DFT results

According to DFT-r2SCAN, a Ga atom (bonded to 4 O; 3.58 Å from the defect) at an O vacancy (charge +2; the missing O was bonded to 1 In, 1 Ga and 2 Zn; nearest metals Zn at 2.1 Å, In at 2.2 Å, Zn at 2.3 Å, Ga at 2.6 Å and Ga at 3.6 Å) in non-crystalline InGaZnO₄ formed by cooling at 3 kelvin per picosecond (remark: such values missed their lab check; a learned potential made the glass; includes a lasting rearrangement of the glass) has a ⁷¹Ga quadrupolar coupling constant C_Q of -6.3 MHz and an asymmetry ηQ of the quadrupole coupling tensor of 0.42.